ωB97M-V/C-PCM//B3LYP-D4 run on HF2⁻-mediated W–O bond breaking with NH4⁺ participation in the WO3 model compound WO2(OH)-OWO2OH in water, route starting with metal binding of the new group, in 1 M pre-associated etchant with 3 extra explicit solvent waters (remark: this method missed its lab check; includes the metal's uptake of water; the metal may hold too few waters; forms with a further bridge, which can be much lower, were left out) finished: Gibbs energy of the first intermediate relative to the separated reactants (with the bond whole and a new group other than water on the metal, 25 °C) = -117.7 kJ/mol, Gibbs energy of the second transition state relative to the separated reactants (W-F forms and H transfer, 25 °C) = -96.1 kJ/mol, Gibbs energy of the second intermediate relative to the separated reactants (with the bond whole and a new group other than water on the metal, 25 °C) = -154.7 kJ/mol, Gibbs energy of the product complex relative to the separated reactants (25 °C) = -116.7 kJ/mol
r2SCAN-D4/SMD//B3LYP-D4 run on wet-etch step in which the Ge-O bond of the SiGe oxide model GeF3-OSiH3 is acid-hydrolyzed with aqueous H3O⁺, microsolvated by 3 extra waters, 1 mol/L etchant, associative route (remark: this method missed its lab check) finished: Gibbs energy of the first intermediate relative to the separated reactants (adduct, 25 °C) = 11.5 kJ/mol, Gibbs energy of the second transition state relative to the separated reactants (Ge-O forms, 25 °C) = 13.8 kJ/mol, Gibbs energy of the second intermediate relative to the separated reactants (adduct, 25 °C) = -14.2 kJ/mol, Gibbs energy of the third transition state relative to the separated reactants (H transfer, 25 °C) = 4.7 kJ/mol, Gibbs energy of the third intermediate relative to the separated reactants (adduct, 25 °C) = -11.4 kJ/mol, Gibbs energy of the fourth intermediate relative to the separated reactants (adduct, 25 °C) = -5.8 kJ/mol
ωB97M-V/C-PCM//B3LYP-D4 run on HF2⁻ attack on the Si-Si bond of SiF3-SiH2PH2 in water (cluster model of P-doped silicon), microsolvated by 3 extra waters, 1 mol/L etchant, associative route (remark: this method missed its lab check) finished: Gibbs energy of the first intermediate relative to the separated reactants (adduct, 25 °C) = -12.9 kJ/mol, Gibbs energy of the second transition state relative to the separated reactants (Si-F forms and H transfer, 25 °C) = 6.8 kJ/mol, Gibbs energy of the second intermediate relative to the separated reactants (adduct, 25 °C) = 2.0 kJ/mol, Gibbs energy of the third transition state relative to the separated reactants (Si-Si breaks, 25 °C) = 46.6 kJ/mol, Gibbs energy of the third intermediate relative to the separated reactants (with the bond broken and a new group on the center, 25 °C) = 26.7 kJ/mol, Gibbs energy of the product complex relative to the separated reactants (25 °C) = -149.5 kJ/mol
LC-ωPBE-D3(BJ)/SMD//B3LYP-D4 run on Hf(OH)3-NHHf(OH)3 + HF2⁻ reaction in water (Hf–N cleavage, cluster model of an oxidized Hf nitride surface), explicit solvation by 3 further H2O, 1 mol dm⁻³ etchant, mechanism in which the metal first coordinates the new ligand (remark: this method missed its lab check; includes the metal's uptake of water; the metal may hold too few waters; forms with a further bridge, which can be much lower, were left out) finished: Gibbs energy of the first intermediate relative to the separated reactants (with the bond whole and a new group other than water on the metal, 25 °C) = -203.6 kJ/mol, Gibbs energy of the second transition state relative to the separated reactants (Hf-F forms, 25 °C) = -172.9 kJ/mol, Gibbs energy of the second intermediate relative to the separated reactants (with the bond whole and a new group other than water on the metal, 25 °C) = -247.2 kJ/mol, Gibbs energy of the product complex relative to the separated reactants (25 °C) = -300.4 kJ/mol
r2SCAN-D4/SMD//B3LYP-D4 run on aqueous reaction between the OH⁻ anion and Si(SiH3)2(OH)-H (a cluster analogue of silicon) that breaks the Si–H bond, microsolvated by 3 extra waters, 1 mol/L etchant, associative route (remark: this method missed its lab check) finished: Gibbs energy of the first intermediate relative to the separated reactants (adduct, 25 °C) = 16.6 kJ/mol, Gibbs energy of the second intermediate relative to the separated reactants (with the bond broken and a new group on the center, 25 °C) = 16.7 kJ/mol
LC-ωPBE-D3(BJ)/SMD//B3LYP-D4 run on aqueous-phase scission of the yttrium–oxygen bond in YCl2(H2O)-OY(OH)2(H2O) (a molecular model for Y2O3) by H2O2 (whose oxygen–oxygen bond stays intact), explicit solvation by 3 further H2O, 1 mol dm⁻³ etchant, mechanism in which the metal first coordinates the new ligand (remark: this method missed its lab check; a structure keeps a stray imaginary mode; includes the metal's uptake of water; the metal may hold too few waters; forms with a further bridge, which can be much lower, were left out) finished: Gibbs energy of the first intermediate relative to the separated reactants (with the bond whole and a new group other than water on the metal, 25 °C) = -106.9 kJ/mol
ωB97M-V/SMD//B3LYP-D4 run on Si–As bond rupture of SiF3–AsH2, a Si:As cluster model, by water-solvated HF2⁻, microsolvated by 3 extra waters, 1 mol/L etchant, associative route (remark: this method missed its lab check) finished: Gibbs energy of the first intermediate relative to the separated reactants (adduct, 25 °C) = -8.8 kJ/mol, Gibbs energy of the second transition state relative to the separated reactants (Si-F forms and H transfer, 25 °C) = 10.9 kJ/mol, Gibbs energy of the second intermediate relative to the separated reactants (adduct, 25 °C) = -6.0 kJ/mol, Gibbs energy of the third transition state relative to the separated reactants (Si-As breaks and 2 H transfers, 25 °C) = 3.7 kJ/mol, Gibbs energy of the product complex relative to the separated reactants (25 °C) = -122.3 kJ/mol
LC-ωPBE-D3(BJ)/SMD//B3LYP-D4 run on the aqueous cleavage of the Si-H bond of SiH(SiH3)F-H (a cluster model of silicon) by OH⁻, 3 further explicit waters, etchant at 1 mol/L, associative path (remark: this method missed its lab check) finished: Gibbs energy of the first intermediate relative to the separated reactants (adduct, 25 °C) = -17.6 kJ/mol, Gibbs energy of the second intermediate relative to the separated reactants (with the bond broken and a new group on the center, 25 °C) = 24.8 kJ/mol, Gibbs energy of the product complex relative to the separated reactants (25 °C) = -87.3 kJ/mol
r2SCAN-D4/SMD//B3LYP-D4 run on reaction of H3O⁺(aq) with the SiO2 model cluster Si(OSiH3)2F-OSiH3 that hydrolyzes the Si–O bond, microsolvated by 3 extra waters, 1 mol/L etchant, associative route (remark: this method missed its lab check; probably too high, as the hydronium must stay beside the bond) finished: Gibbs energy of the first intermediate relative to the separated reactants (adduct, 25 °C) = 70.7 kJ/mol, Gibbs energy of the second transition state relative to the separated reactants (2 H transfers, 25 °C) = 82.5 kJ/mol, Gibbs energy of the second intermediate relative to the separated reactants (adduct, 25 °C) = 78.0 kJ/mol, Gibbs energy of the third intermediate relative to the separated reactants (adduct, 25 °C) = 79.5 kJ/mol